Computed values

Q: What does DFT (PBEsol) give for Ca2P (I41/amd)?
A: The ρ × λ parallel to the c axis is 33.05 10⁻¹⁶ Ω m².

Q: What does r2SCAN meta-GGA give for Cu3ZnGa2 (No. 123)?
A: The ρ × λ parallel to the c axis is 12.98 10⁻¹⁶ Ω m².

Q: What does r2SCAN meta-GGA give for CaCu2GaSi (No. 107) (using the CaRh2GaSi cell parameters)?
A: The ρ × λ parallel to the c axis is 9.823 10⁻¹⁶ Ω m².

Q: What does r2SCAN meta-GGA give for SrLuPt2Ga2 (P-3m1)?
A: The ρ × λ parallel to the c axis is 30.48 10⁻¹⁶ Ω m².

Task: estimate the r2SCAN meta-GGA result for SrIn4 (No. 139).
Answer: ρ × λ parallel to the c axis 63.49 10⁻¹⁶ Ω m²

Q: What does r2SCAN meta-GGA give for Sc3NiAu2 (No. 123)?
A: The ρ × λ parallel to the c axis is 12.36 10⁻¹⁶ Ω m².

Q: What does r2SCAN meta-GGA give for Ti2InSi (No. 123)?
A: The ρ × λ parallel to the c axis is 28.41 10⁻¹⁶ Ω m².

Task: estimate the DFT (PBEsol) result for BaLaCa2Pt (No. 123) (using the BaSrCa2Pt cell parameters).
Answer: ρ × λ parallel to the c axis 22.78 10⁻¹⁶ Ω m²

Q: What does r2SCAN meta-GGA give for Hf2TaCN (No. 160)?
A: The ρ × λ parallel to the c axis is 19.11 10⁻¹⁶ Ω m².

Task: estimate the r2SCAN meta-GGA result for Ca3Ag2Ga (P4/mmm).
Answer: ρ × λ parallel to the c axis 20.50 10⁻¹⁶ Ω m²

Task: estimate the r2SCAN meta-GGA result for Ta3AsP2 (No. 187).
Answer: ρ × λ parallel to the c axis 39.93 10⁻¹⁶ Ω m²

Task: estimate the DFT (PBEsol) result for Ag5Cu (No. 123).
Answer: ρ × λ parallel to the c axis 8.864 10⁻¹⁶ Ω m²